DFT results

Compound	Space group	Theory	ΔE_mix vs. R-3 GaAlO3 and R-3 GaInO3 [meV per atom]
Ga2AlInO6	R3	GGA-PBE	29.34